Calculated properties

With transition-state theory on ωB97M-V//r2SCAN+rVV10, we obtain for the reaction [C4H12NSi]* + Ru(cymene)(chd) → [C4H12NSi]Ru(cymene)* + chd (Ru(cymene)(chd) = (1,3-cyclohexadiene)(p-cymene)ruthenium) at a full inhibitor layer of bis(dimethylamino)dimethylsilane (bound by SiMe2(NMe2)2 + H* → SiC4H12N* + C2H7N; 0.7 per nm²) on SiOCH, modeled as methylated amorphous SiO2 with 2.8 Si-CH3 and 1.4 OH per nm² (1.45 nm² cell, gas at 10 Pa) (remark: not checked against measurements; from a constrained structure, not a true saddle; one patch of a glass that a learned potential made; the products lie above the transition state; the slab may have a lower form; the top may be a constrained point on the way into the layer; with estimated vibrations) a log10 of the site-normalized net reaction rate in s⁻¹ at 150 °C, with competing channels neglected of -23.6, a log10 of the site-normalized net reaction rate in s⁻¹ at 250 °C, with competing channels neglected of -19.1 and a log10 of the site-normalized net reaction rate in s⁻¹ at 350 °C, with competing channels neglected of -16.2.